First-principles data

Calculations on the (C_O + Sc_Hf) complex in baddeleyite-type HfO2 (charge +3, at a 3-fold site of O, C1 symmetry, local vibrational mode: the highest of 3, mainly a stretch of O-C) with PBEsol at r2SCAN's lattice (remark: its lab check passed, but had no case like this) yield a harmonic wavenumber of 1215 cm-1.